Calculated properties

We ran PBEsol + transition-state theory with r²SCAN vibrations on lutetium monosilicide (LuSi) (Cmcm) (0.2 at.% Si-rich) (remark: the same calculation in r2SCAN missed its lab check on diffusion in compounds; a lower path may exist) and found that its Ea of the net-transport (non-tracer) diffusivity of Lu along a at 300 °C is 2.46 eV, its base-10 logarithm of the net-transport diffusion coefficient of lutetium along [100], as distinct from its tracer value, in cm²/s at 100 °C is -38.8, its base-10 logarithm of the net-transport diffusion coefficient of lutetium along [100], as distinct from its tracer value, in cm²/s at 300 °C is -27.2 and its base-10 logarithm of the net-transport diffusion coefficient of lutetium along [100], as distinct from its tracer value, in cm²/s at 400 °C is -24.0.